When Y₂La₂O (space group P4/mmm) is calculated with PBEsol, the density of electronic states g(E) within roughly 0.2 eV on either side of the Fermi level is 1.170 states/eV per atom, the orientationally averaged unscreened plasma frequency is 4.199 eV, the Drude plasma frequency for light polarized in the basal plane is 4.477 eV, the intraband plasma energy for polarisation parallel to the c axis is 3.580 eV, the ρ × λ (directional average) is 11.64 10⁻¹⁶ Ω m² and the ρλ figure of merit for basal-plane transport is 10.52 10⁻¹⁶ Ω m². We ran LDA on CoTe (space group P6₃/mmc) and found that its volume is 16 Å3/atom. When Ti₃RuRh₂ (space group P4/mmm) is calculated with LDA, the density of electronic states g(E) within roughly 0.4 eV on either side of the Fermi level is 1.146 states/eV per atom. When Li₂SiSSe₂ (space group Cmc2₁) is calculated with PBEsol, the volume is 21 Å3/atom. We ran r2SCAN on Ti₂CrN (space group R-3m) and found that its net spin moment is 0.5 μB/atom. We ran GFN1-xTB (tight binding) on Ge₃Si₂C (space group I-4m2) (remark: without LO-TO splitting) and found that its ω_max(Γ) is 436 cm^-1. When Sn₂SiGeO₈ (space group I-4m2) is calculated with HSE06, the E_f is -1.8 eV atom⁻¹. When SiSSe (space group C2/m) (pressure: 2 GPa) is calculated with r²SCAN+D3(BJ), the min. optical phonon freq. at Γ (imag. as negative) is 83.79 cm^-1.